formula  space group  system  functional  remark  result
hexagonal Ga2 Hf6 Ni1  #189  -  WC  -  electronic density of states near the Fermi level (within about 0.2 eV) 1.057 states/eV per atom
tetragonal Fe2 O5 Sr1 Y1  #123  -  r2SCAN+rVV10  -  electronic density of states near the Fermi level (within about 0.2 eV) 0.238 states/eV per atom; spin polarisation of the electronic states near the Fermi level -61.91 %; largest on-site spin moment 3.625 Bohr magnetons
MnP-type ruthenium monophosphide  -  at 4 GPa  TPSS  -  electronic density of states near the Fermi level (within about 0.2 eV) 0.535 states/eV per atom
tetragonal Ni2 Sc3 Zn1  #123  -  LDA  -  electronic density of states near the Fermi level (within about 0.2 eV) 0.661 states/eV per atom
hexagonal Fe1 Y1  #194  -  HSE  -  electronic density of states near the Fermi level (within about 0.2 eV) 0.422 states/eV per atom; Fermi-surface average of vF 6.115 10⁵ m/s; Voigt–Reuss–Hill shear modulus 47.32 GPa; Young's modulus E in the Hill approximation 121.9 GPa; C11 158.8 GPa; C12 63.79 GPa
tetragonal Cu1 Hf5 Mn4  #123  +1.2% uniaxial strain parallel to [110]  HSEsol  -  electronic density of states near the Fermi level (within about 0.2 eV) 0.613 states/eV per atom; spin polarisation of the electronic states near the Fermi level -42.99 %; largest on-site spin moment 3.341 Bohr magnetons
tetragonal Co1 La1 N1 Sn1  #129  -  r²SCAN  -  electronic density of states near the Fermi level (within about 0.2 eV) 0.312 states/eV per atom; spin polarisation of the electronic states near the Fermi level 2.24 %; largest on-site spin moment 1.492 Bohr magnetons
tetragonal Ni4 Ta3  #139  -  GGA-PBEsol  -  electronic density of states near the Fermi level (within about 0.2 eV) 0.513 states/eV per atom; Voigt–Reuss–Hill shear modulus 86.61 GPa; Young's modulus E in the Hill approximation 231.2 GPa; C11 297.4 GPa; C12 218.2 GPa; C13 173.7 GPa
tetragonal Al1 Mg4 Pt3  #123  at the lattice parameters of Mg4Pt3In  r2SCAN-L  -  electronic density of states near the Fermi level (within about 0.2 eV) 0.328 states/eV per atom
tetragonal Bi1 O2 Y2  #139  +2.4% uniaxial strain parallel to [100]  r²SCAN  -  electronic density of states near the Fermi level (within about 0.2 eV) 0.121 states/eV per atom; σ (uniaxial, tension positive) 1.664 GPa
LaPtIn4Ga2  P4/mmm  -3% biaxial strain in the (001) plane  r2SCAN-L  -  electronic density of states near the Fermi level (within about 0.2 eV) 0.257 states/eV per atom
tetragonal Hf1 Nb1 Ni1 Ru1  #99  -  HSE  doubtful  electronic density of states near the Fermi level (within about 0.2 eV) 0.523 states/eV per atom
tetragonal Br2 Cs2 I4 Nb1  #139  -  rVV10  -  electronic density of states near the Fermi level (within about 0.2 eV) 1.133 states/eV per atom
monoclinic Se3 Te1 Ti1 V1  #6  -  rev-vdW-DF2  -  electronic density of states near the Fermi level (within about 0.2 eV) 0.595 states/eV per atom; spin polarisation of the electronic states near the Fermi level 46.16 %; largest on-site spin moment 1.103 Bohr magnetons
hexagonal Au2 Ga1 Zn1  #194  at 10 GPa  vdW-DF3-opt2  -  electronic density of states near the Fermi level (within about 0.2 eV) 0.186 states/eV per atom
MnCo2Mg3  P4/mmm  -  GGA-PBEsol  -  electronic density of states near the Fermi level (within about 0.2 eV) 1.127 states/eV per atom; spin polarisation of the electronic states near the Fermi level -70.98 %; Voigt–Reuss–Hill shear modulus 32.88 GPa; Young's modulus E in the Hill approximation 87.34 GPa; C11 93.05 GPa; C12 87.57 GPa
orthorhombic Ir5 W1  #38  biaxially strained by -1.2% in the (100) plane  GGA-PBEsol  -  electronic density of states near the Fermi level (within about 0.2 eV) 0.784 states/eV per atom; E(ε) − E(0) 10.03 meV per atom; avg. in-plane stress (+ = tension) -9.433 GPa
Ga3S4  C2/m  -  r²SCAN  -  electronic density of states near the Fermi level (within about 0.2 eV) 0.162 states/eV per atom
Ti4TaC5  I4/m  at 5 GPa  r²SCAN  -  electronic density of states near the Fermi level (within about 0.2 eV) 0.197 states/eV per atom
delta-TiH2  Fm-3m  +1% uniaxial strain along [110]  LDA  -  electronic density of states near the Fermi level (within about 0.2 eV) 0.437 states/eV per atom; Fermi-surface average of vF 2.231 10⁵ m/s; E(ε) − E(0) -1.671 meV per atom; σ (uniaxial, tension positive) -1.671 GPa
cubic F6 Ge1 Nb1  #225  -  WC  doubtful: the average over energy may be far from the value at the Fermi level itself, and can even change the other way  electronic density of states near the Fermi level (within about 0.2 eV) 1.764 states/eV per atom
tetragonal Co1 Pt4 Ru2 Ti1  #123  -  GGA-PBEsol  not the ground state  electronic density of states near the Fermi level (within about 0.2 eV) 1.092 states/eV per atom; spin polarisation of the electronic states near the Fermi level -19.28 %; Voigt–Reuss–Hill shear modulus 150.9 GPa; Young's modulus E in the Hill approximation 382.9 GPa; C11 416.7 GPa; C12 222.9 GPa
GeTa2Se4  C2/m  -  BEEF-vdW  -  electronic density of states near the Fermi level (within about 0.2 eV) 0.429 states/eV per atom
S2 Se2 Sn1 Zr1  -  two-dimensional structure  LDA  -  electronic density of states near the Fermi level (within about 0.2 eV) 0.155 states/eV per atom
rhombohedral O1 Zr3  #167  -  GGA-PBEsol  -  electronic density of states near the Fermi level (within about 0.2 eV) 0.441 states/eV per atom
tetragonal Ni1 Ru2 Ti1  #123  -  GGA-PBEsol  -  electronic density of states near the Fermi level (within about 0.2 eV) 0.966 states/eV per atom; Fermi-surface average of vF 4.010 10⁵ m/s; Voigt–Reuss–Hill shear modulus 114.2 GPa; Young's modulus E in the Hill approximation 298.2 GPa; C11 370.8 GPa; C12 187.7 GPa
cubic Pu4 S3 Se1  #221  biaxially strained by +2.4% in the (001) plane  PBEsol+SOC  -  electronic density of states near the Fermi level (within about 0.2 eV) 3.071 states/eV per atom; largest on-site spin moment 4.846 Bohr magnetons; largest absolute orbital contribution to an atom's magnetic moment 2.278 Bohr magnetons
PdTa2Se6  C2/m  -  LDA  -  electronic density of states near the Fermi level (within about 0.2 eV) 0.515 states/eV per atom
tetragonal Au1 Ti2 V1  #131  -  TPSS  -  electronic density of states near the Fermi level (within about 0.2 eV) 0.812 states/eV per atom
hexagonal Ge1 Hf1 Ti1  #189  +2% uniaxial strain parallel to [11-20]  r²SCAN  -  electronic density of states near the Fermi level (within about 0.2 eV) 0.443 states/eV per atom; E(ε) − E(0) 4.309 meV per atom; σ (uniaxial, tension positive) 4.033 GPa
trigonal In1 Ni2 Pd1 Sb1  #156  biaxially strained by +3% in the (0001) plane  LDA  -  electronic density of states near the Fermi level (within about 0.2 eV) 0.566 states/eV per atom
tetragonal Mo5 Nb1 W4  #123  +2% uniaxial strain parallel to [001]  r2SCAN+rVV10  -  electronic density of states near the Fermi level (within about 0.2 eV) 0.576 states/eV per atom